{"formula": "β-InSe", "case": "started as P63/mmc", "xc": "rVV10", "single-crystal elastic constant C44 [GPa]": 7.54, "Poisson's ratio νH in the Hill approximation": 0.299}
{"formula": "WPt3", "sg": "R-3m", "xc": "EAM (force field)", "single-crystal elastic constant C44 [GPa]": 34.62, "Poisson's ratio νH in the Hill approximation": 0.408, "polycrystalline longitudinal elastic wave velocity vl [km s⁻¹]": 3.657, "polycrystalline transverse sound velocity [km s⁻¹]": 1.442, "ΘD (elastic) [K]": 195.2}
{"formula": "PbNbNO2", "sg": "P4/mmm", "xc": "CHGNet 0.3.0 (machine-learned potential)", "single-crystal elastic constant C44 [GPa]": 48.20, "Poisson's ratio νH in the Hill approximation": 0.346, "polycrystalline longitudinal elastic wave velocity vl [km s⁻¹]": 5.505, "polycrystalline transverse sound velocity [km s⁻¹]": 2.669, "ΘD (elastic) [K]": 371.8}
{"formula": "Al2Ga3P4As", "sg": "No. 160", "xc": "PET-OMAD-S (machine-learned potential)", "single-crystal elastic constant C44 [GPa]": 37.37, "Poisson's ratio νH in the Hill approximation": 0.266, "theoretical Vickers hardness (Hv, empirical model) [GPa]": 6.429, "polycrystalline longitudinal elastic wave velocity vl [km s⁻¹]": 6.006, "polycrystalline transverse sound velocity [km s⁻¹]": 3.393, "ΘD (elastic) [K]": 408.9}
{"formula": "Ta5Se4", "sg": "No. 87", "xc": "PET-OMAD-S (machine-learned potential)", "single-crystal elastic constant C44 [GPa]": 84.07, "Poisson's ratio νH in the Hill approximation": 0.281, "polycrystalline longitudinal elastic wave velocity vl [km s⁻¹]": 4.377, "polycrystalline transverse sound velocity [km s⁻¹]": 2.414, "ΘD (elastic) [K]": 305.5}
{"formula": "YSc2SnC", "sg": "No. 123", "xc": "MACE-MPA-0 (machine-learned potential)", "single-crystal elastic constant C44 [GPa]": 62.42, "Poisson's ratio νH in the Hill approximation": 0.200, "polycrystalline longitudinal elastic wave velocity vl [km s⁻¹]": 5.984, "polycrystalline transverse sound velocity [km s⁻¹]": 3.663, "ΘD (elastic) [K]": 441.8}
{"formula": "In4Al3As4P3", "sg": "No. 160", "xc": "PET-OMAD-S (machine-learned potential)", "single-crystal elastic constant C44 [GPa]": 26.99, "Poisson's ratio νH in the Hill approximation": 0.292, "theoretical Vickers hardness (Hv, empirical model) [GPa]": 4.672, "polycrystalline longitudinal elastic wave velocity vl [km s⁻¹]": 4.849, "polycrystalline transverse sound velocity [km s⁻¹]": 2.628, "ΘD (elastic) [K]": 299.8}
{"formula": "NiAgAl5", "sg": "No. 160", "xc": "PET-OMat-S (machine-learned potential)", "single-crystal elastic constant C44 [GPa]": 29.61, "Poisson's ratio νH in the Hill approximation": 0.351, "polycrystalline longitudinal elastic wave velocity vl [km s⁻¹]": 5.320, "polycrystalline transverse sound velocity [km s⁻¹]": 2.548, "ΘD (elastic) [K]": 341.6}
{"formula": "CoNiCuAl2", "sg": "No. 156", "xc": "PET-OMat-S (machine-learned potential)", "single-crystal elastic constant C44 [GPa]": 44.21, "Poisson's ratio νH in the Hill approximation": 0.322, "polycrystalline longitudinal elastic wave velocity vl [km s⁻¹]": 5.972, "polycrystalline transverse sound velocity [km s⁻¹]": 3.063, "ΘD (elastic) [K]": 431.1}
{"formula": "CoRuNi4Zn2C2", "sg": "No. 139", "xc": "PET-OMat-S (machine-learned potential)", "single-crystal elastic constant C44 [GPa]": 77.01, "Poisson's ratio νH in the Hill approximation": 0.309, "polycrystalline longitudinal elastic wave velocity vl [km s⁻¹]": 6.242, "polycrystalline transverse sound velocity [km s⁻¹]": 3.283, "ΘD (elastic) [K]": 491.1}
{"formula": "FeNi5", "sg": "No. 189", "xc": "SevenNet-0 (machine-learned potential)", "single-crystal elastic constant C44 [GPa]": 61.23, "Poisson's ratio νH in the Hill approximation": 0.329, "polycrystalline longitudinal elastic wave velocity vl [km s⁻¹]": 5.536, "polycrystalline transverse sound velocity [km s⁻¹]": 2.793, "ΘD (elastic) [K]": 421.1}
{"formula": "ZrAuGa", "sg": "P-6m2", "xc": "PET-MAD-S 1.6 (machine-learned potential)", "single-crystal elastic constant C44 [GPa]": 78.80, "Poisson's ratio νH in the Hill approximation": 0.296, "polycrystalline longitudinal elastic wave velocity vl [km s⁻¹]": 4.545, "polycrystalline transverse sound velocity [km s⁻¹]": 2.447, "ΘD (elastic) [K]": 307.0}
{"formula": "K2AlH5", "sg": "P4/mmm", "xc": "PET-OMat-S (machine-learned potential)", "single-crystal elastic constant C44 [GPa]": 13.95, "Poisson's ratio νH in the Hill approximation": 0.218, "polycrystalline longitudinal elastic wave velocity vl [km s⁻¹]": 5.054, "polycrystalline transverse sound velocity [km s⁻¹]": 3.035, "ΘD (elastic) [K]": 397.7}
{"formula": "Sc8Ge4TeSe3", "sg": "No. 166", "case": "on the lattice of Sc8Si4TeSe3", "xc": "PBEsol", "remark": "doubtful: differences from other cells or methods may come from unequal k-meshes, smearings or other settings", "single-crystal elastic constant C44 [GPa]": 68.46}
{"formula": "Be3Cd3SeTe5", "sg": "No. 156", "xc": "MACE-MPA-0 (machine-learned potential)", "single-crystal elastic constant C44 [GPa]": 13.72, "Poisson's ratio νH in the Hill approximation": 0.326, "polycrystalline longitudinal elastic wave velocity vl [km s⁻¹]": 3.742, "polycrystalline transverse sound velocity [km s⁻¹]": 1.901, "ΘD (elastic) [K]": 208.2}
{"formula": "TiCuSi", "sg": "No. 194", "xc": "SevenNet-0 (machine-learned potential)", "single-crystal elastic constant C44 [GPa]": 87.70, "Poisson's ratio νH in the Hill approximation": 0.326, "polycrystalline longitudinal elastic wave velocity vl [km s⁻¹]": 6.503, "polycrystalline transverse sound velocity [km s⁻¹]": 3.301, "ΘD (elastic) [K]": 466.9}
{"formula": "Co7Ag", "sg": "No. 187", "xc": "MACE-MPA-0 (machine-learned potential)", "single-crystal elastic constant C44 [GPa]": 55.76, "Poisson's ratio νH in the Hill approximation": 0.324, "polycrystalline longitudinal elastic wave velocity vl [km s⁻¹]": 5.435, "polycrystalline transverse sound velocity [km s⁻¹]": 2.773, "ΘD (elastic) [K]": 406.1}
{"formula": "UNiGa", "sg": "P-62m", "xc": "r2SCAN", "remark": "doubtful", "single-crystal elastic constant C44 [GPa]": 60.76, "Poisson's ratio νH in the Hill approximation": 0.342, "polycrystalline longitudinal elastic wave velocity vl [km s⁻¹]": 3.732, "polycrystalline transverse sound velocity [km s⁻¹]": 1.827, "ΘD (elastic) [K]": 236.3, "experiment": "Debye temperature 290 K (single crystal, calorimetric, specific heat)"}
{"formula": "Hf5Ga2N3", "sg": "R-3m", "xc": "PET-MAD-S 1.6 (machine-learned potential)", "single-crystal elastic constant C44 [GPa]": 129.9, "Poisson's ratio νH in the Hill approximation": 0.227, "polycrystalline longitudinal elastic wave velocity vl [km s⁻¹]": 5.110, "polycrystalline transverse sound velocity [km s⁻¹]": 3.035, "ΘD (elastic) [K]": 408.8}
{"formula": "Hf2Ni2GaBi", "sg": "No. 115", "xc": "PET-OMat-S+D3(BJ) (machine-learned potential)", "single-crystal elastic constant C44 [GPa]": 65.87, "Poisson's ratio νH in the Hill approximation": 0.252, "polycrystalline longitudinal elastic wave velocity vl [km s⁻¹]": 4.394, "polycrystalline transverse sound velocity [km s⁻¹]": 2.529, "ΘD (elastic) [K]": 319.1}
{"formula": "AgNi3Cu3Al", "sg": "No. 160", "xc": "EAM (force field)", "single-crystal elastic constant C44 [GPa]": 24.98, "Poisson's ratio νH in the Hill approximation": 0.408, "polycrystalline longitudinal elastic wave velocity vl [km s⁻¹]": 4.524, "polycrystalline transverse sound velocity [km s⁻¹]": 1.780, "ΘD (elastic) [K]": 254.5}
{"formula": "MgCu7S5Se3", "sg": "No. 156", "xc": "SevenNet-0 (machine-learned potential)", "single-crystal elastic constant C44 [GPa]": 10.21, "Poisson's ratio νH in the Hill approximation": 0.417, "polycrystalline longitudinal elastic wave velocity vl [km s⁻¹]": 4.404, "polycrystalline transverse sound velocity [km s⁻¹]": 1.663, "ΘD (elastic) [K]": 209.1}
{"formula": "YZrN2", "sg": "No. 123", "xc": "PET-OMat-S (machine-learned potential)", "single-crystal elastic constant C44 [GPa]": 131.8, "Poisson's ratio νH in the Hill approximation": 0.208, "polycrystalline longitudinal elastic wave velocity vl [km s⁻¹]": 7.589, "polycrystalline transverse sound velocity [km s⁻¹]": 4.606, "ΘD (elastic) [K]": 640.2}
{"formula": "KZnN3O6", "sg": "R3", "xc": "SevenNet-l3i5 (machine-learned potential)", "single-crystal elastic constant C44 [GPa]": 10.02, "Poisson's ratio νH in the Hill approximation": 0.304, "polycrystalline longitudinal elastic wave velocity vl [km s⁻¹]": 3.770, "polycrystalline transverse sound velocity [km s⁻¹]": 2.001, "ΘD (elastic) [K]": 282.3}
{"formula": "Lu3RuGa2Zn3", "sg": "No. 189", "case": "on the lattice of Sc3RuGa2Zn3", "xc": "PET-OMat-S (machine-learned potential)", "single-crystal elastic constant C44 [GPa]": 61.20, "Poisson's ratio νH in the Hill approximation": 0.352, "polycrystalline longitudinal elastic wave velocity vl [km s⁻¹]": 3.985, "polycrystalline transverse sound velocity [km s⁻¹]": 1.903, "ΘD (elastic) [K]": 244.8}
{"formula": "MgIn2N", "sg": "No. 194", "xc": "SevenNet-0 (machine-learned potential)", "single-crystal elastic constant C44 [GPa]": 4.54, "Poisson's ratio νH in the Hill approximation": 0.394, "polycrystalline longitudinal elastic wave velocity vl [km s⁻¹]": 2.775, "polycrystalline transverse sound velocity [km s⁻¹]": 1.161, "ΘD (elastic) [K]": 144.3}
{"formula": "SrNiCuZn", "sg": "No. 160", "xc": "MACE-MPA-0 (machine-learned potential)", "single-crystal elastic constant C44 [GPa]": 13.23, "Poisson's ratio νH in the Hill approximation": 0.272, "polycrystalline longitudinal elastic wave velocity vl [km s⁻¹]": 3.833, "polycrystalline transverse sound velocity [km s⁻¹]": 2.146, "ΘD (elastic) [K]": 258.4}
{"formula": "MoCo4Pt", "sg": "No. 216", "xc": "PBEsol", "single-crystal elastic constant C44 [GPa]": 130.5, "largest atomic spin magnetic moment [μB]": 0.808, "Poisson's ratio νH in the Hill approximation": 0.286, "polycrystalline longitudinal elastic wave velocity vl [km s⁻¹]": 5.835, "polycrystalline transverse sound velocity [km s⁻¹]": 3.196, "ΘD (elastic) [K]": 468.5}
{"formula": "Y4PdNi2Zn", "sg": "R-3m", "xc": "MACE-MPA-0 (machine-learned potential)", "single-crystal elastic constant C44 [GPa]": 29.75, "Poisson's ratio νH in the Hill approximation": 0.331, "polycrystalline longitudinal elastic wave velocity vl [km s⁻¹]": 4.225, "polycrystalline transverse sound velocity [km s⁻¹]": 2.122, "ΘD (elastic) [K]": 256.6}
{"formula": "Pb3AsClBr2", "sg": "No. 123", "xc": "LDA", "remark": "doubtful: differences from other cells or methods may come from unequal k-meshes, smearings or other settings", "single-crystal elastic constant C44 [GPa]": 9.20}
{"formula": "TiCo2Al2", "sg": "No. 160", "xc": "EAM (force field)", "remark": "doubtful: it relaxed to a cell whose proportions differ from the given one's by over 8%", "single-crystal elastic constant C44 [GPa]": 39.74, "Poisson's ratio νH in the Hill approximation": 0.316, "polycrystalline longitudinal elastic wave velocity vl [km s⁻¹]": 5.797, "polycrystalline transverse sound velocity [km s⁻¹]": 3.007, "ΘD (elastic) [K]": 410.1}
{"formula": "Ti3NiTe6", "sg": "No. 148", "xc": "PET-OMat-S (machine-learned potential)", "single-crystal elastic constant C44 [GPa]": 39.55, "Poisson's ratio νH in the Hill approximation": 0.253, "polycrystalline longitudinal elastic wave velocity vl [km s⁻¹]": 3.733, "polycrystalline transverse sound velocity [km s⁻¹]": 2.146, "ΘD (elastic) [K]": 245.9}